DFT results

Within PBEsol on rescaled r2SCAN geometries, cleavage fracture on (311) planes in rhodium (space group Fm-3m) (bulk interplanar distance at the cut d = 1.15 Å) (remark: not checked against measurements; may be of another magnetic state) is found to have a Griffith work of fracture after relaxation in a 1×1 in-plane cell (both fracture surfaces together) of 5.82 J m-2, a rigid W_sep (both faces together, unrelaxed) of 6.05 J m-2 and a critical stress σc for rigid cleavage, estimated at the r²SCAN peak-stress opening of 36.3 GPa. Within PBEsol on rescaled r2SCAN geometries, cleavage fracture on a (111) plane decorated with Al_Cu substitutional defects in copper (space group Fm-3m) (9.04 Al atoms/nm² (1 per 2 primitive surface cells), charge-neutral supercell, cleaved between atomic layers 2.06 Å apart) (remark: not checked against measurements) is found to have a relaxed work of separation W_sep (both surfaces combined) of 2.88 J m-2.